Calculated properties

(120)-oriented Hf2SnSb3 surface [Pmn21, orthorhombic]
functional: r²SCAN+rVV10
electron work function: 4.51 eV

(10-10)-oriented WC-type MoC surface
functional: the study of adsorption in HSE06+D4 (starting from r²SCAN's structures)
energy of adsorption of CO from the D4-corrected HSE06 hybrid functional: -2.67 eV

Bi2TeO6 [Cmce, orthorhombic], titanium incorporated on the tellurium sublattice (Ti_Te)
functional: r²SCAN, against HSE06's band edges
acceptor transition level relative to the valence band maximum: 1.00 eV
ionization energy of the deepest defect level, measured from the nearer band edge: 1.00 eV

(201)-oriented Pd5Ga3 surface [Pbam, orthorhombic]
functional: RPBE
RPBE adsorption energy of H: -0.32 eV

LaBN2 [P-1, triclinic]
functional: derived from HSE06, and from the study of self-trapping (r²SCAN, with the carrier's self-interaction removed), with any spin-orbit correction
calculated bandgap with any SOC correction, minus the depth of the hole polaron level: 2.65 eV

Ag2SiTe3 [Imm2, orthorhombic]
functional: r²SCAN+rVV10
formation enthalpy: -0.04 eV/atom

14H-SiC [P3m1, trigonal]
functional: DD-RSH-CAM
calculated band gap E_g: 2.93 eV
lab value: SiC (2H, P63mc): band gap 3.3 eV (298 K, indirect, approximate)

Ti3V5O16 [Cm, monoclinic]
functional: r²SCAN+U
calculated band gap E_g: 0.72 eV

(111)-oriented Y24AgAl7O48 surface [Cm, monoclinic]
functional: r²SCAN
surface energy γ: 1.41 J m-2

LaNi4(AsO3)(AsO5)(AsO4) [P1], (010) surface
functional: r²SCAN+U+rVV10
remark: may be polar
surface energy γ: 0.95 J m-2

Cu2HgSiTe2Se2 [C2, monoclinic]
functional: r²SCAN
bulk modulus B_0: 59 GPa

(20-21)-oriented hcp La surface
functional: r²SCAN
surface energy γ: 0.77 J m-2

HgAu2SiTeS3 [Cm]
functional: r²SCAN+rVV10
ρ_calc: 7.35 g/cm^3
E_hull (compound itself excluded from the hull): 179 meV/atom
cohesive energy (E_coh): 3.30 eV/atom

V7Os [I4/mmm, tetragonal]
functional: r²SCAN
elongation of the crystal's equilibrium form: 1
flatness of the equilibrium crystal shape: 1.06
mean specific surface energy of the Wulff polyhedron: 2.87 J m-2
energy of formation for a particle 5 nanometres in size: 0.064 eV/atom
A({001})/A_total from the Wulff construction: 9.2 %

BiSbOS2 [P4/nmm]
functional: r²SCAN+D4
magnetic moment per atom: 0.00 μB per atom

Sc3SiN2 [P63/mmc, hexagonal]
functional: r²SCAN+rVV10
bulk modulus B_0: 156 GPa

CsSr2Nb3O10 [P4/mmm], (001) surface
functional: r²SCAN
VBM depth below vacuum: 4.43 eV

(24-1)-oriented Hf4C3 surface [C2/c, monoclinic]
functional: r²SCAN
surface energy γ: 2.06 J m-2

CdSb2Se4 [C2/m, monoclinic], gap: HSE06, wavelength: 589, thickness: 500
functional: r²SCAN with independent particles and HSE06's gap, at long wavelengths
long-wavelength refractive index (IPA): 3.36
static birefringence Δn (IPA): 0.456

Sc2SbTe [R-3m, rhombohedral]
functional: r²SCAN
magnetic moment per atom: 0.00 μB per atom

SrCa3Pt [Pbcm, orthorhombic]
functional: r²SCAN
cell volume per atom: 35.5 A^3/atom

(101)-oriented BaIrZn3 surface [Imma, orthorhombic]
functional: r²SCAN+rVV10
electron work function: 2.61 eV

Pb8RhGe7F48 [P-1, triclinic]
functional: PBE0
formation enthalpy: -2.50 eV/atom

Mg2ZnS3 [Cmc21, orthorhombic], ion: Mn2+, site: Zn
functional: r²SCAN+U, scaled to measurement
photoluminescence (PL) emission energy of divalent manganese from r2SCAN with a Hubbard U correction: 2.29 eV